MACE-MPA-0 (machine-learned potential) run on Fe7Ir (I4/mmm) finished: ΔEf = -0.02 eV atom⁻¹
PBEsol run on Mg2ZnHgTe4 (Pm) finished: CBM effective mass = 0.10 m0
r2SCAN run on Ag2RbCl3 (100) surface (Immm, No. 71), 8.5 Å thick film finished: surface energy per unit area = 0.27 J m-2
HISS+SOC run on Al4CuIr2 (10-11) surface (R-3m, No. 166), 10.8 Å thick film finished: DOS within ~0.2 eV of EF = 0.271 states/eV per atom
r2SCAN run on LiNa5O6 (R32, No. 155) finished: ΔEf = -1.21 eV atom⁻¹
r2SCAN run on NpLi2Na2O5 (Cm, No. 8) finished: calculated band gap = 1.92 eV
LDA run on Sc6O3N2 (C2/m, No. 12) (remark: doubtful: it includes the strain energy of another functional's geometry) finished: mixing energy relative to Sc6N5 and Sc6O5 in the C2/m structure = -66.35 meV atom⁻¹
r2SCAN run on SnNi8Mg3 (Cm, No. 8), V_Ni (q = 0) (site 3 of 4), 36 atoms/cell finished: average outward relaxation of the first-neighbor shell around the defect = -0.052 Å, maximum host-atom displacement = 0.088 Å
HSE06 run on Mg5Pt3 (I4/mcm), (101) surface, 7.0 Å film (remark: doubtful: it includes the strain energy of another functional's geometry) finished: surface energy per unit area = 1.11 J m-2
HSEsol run on B20 NiSi (P213), Be substituting for Si, 1 in 16 finished: DOS within ~0.4 eV of EF = 0.213 states/eV per atom
WC run on SiO2 (silica), (10-11) slab, with a thickness of about 14 Å finished: ionisation energy = 6.68 eV
HSE12s run on VZn2O4 (Imma, No. 74) finished: calculated max. energy gap near EF = 3.583 eV, calculated energy gap between occupied and unoccupied states = 3.583 eV, maximum local spin moment = 0.865 μ_B
mBEEF run on BiIrTh, (110) slab, ~7 Å thick, outermost Th replaced by Y finished: DOS within ~0.2 eV of EF = 0.862 states/eV per atom
HSE06 run on Cu2Ag7 (P-3m1, No. 164) finished: DOS within ~0.2 eV of EF = 0.233 states/eV per atom
GLLB-SC run on CsNaTe (P4/nmm) finished: calculated band gap = 4.56 eV
PBEsol run on Zn2Ag2Sr3P4 (P-3m1, No. 164) finished: DOS within ~0.4 eV of EF = 0.098 states/eV per atom